Simulation summary

HISS predicts that monoclinic Al2PSb (space group Cm) has a calculated band gap Eg of 1.66 eV.

LDA predicts that rhombohedral CdZrN2 (space group R-3m) has a calculated band gap Eg of 1.64 eV.